First-principles data

Pt-Ag compound Pt₃Ag₅ in Cmmm, no. 65; EAM (force field) (remark: without LO-TO splitting); highest zone-center phonon: 200 cm-1
C₅MoSi₃W in R3m, no. 160, -3% biaxial strain in the (0001) plane; r²SCAN; density of states within about 0.2 eV of the Fermi level: 0.358 states/eV per atom; energy relative to the unstrained cell: 35.03 meV/atom; mean in-plane stress, positive in tension: -17.14 GPa
SrPtGe2 in R-3m; LDA (remark: doubtful: it includes the strain energy of another functional's geometry); formation energy: -0.73 eV/atom
zinc vanadium selenide (Zn₂VSe₄) in I4̄, no. 82; PBEsol; magnetic moment: 0.14 μB/atom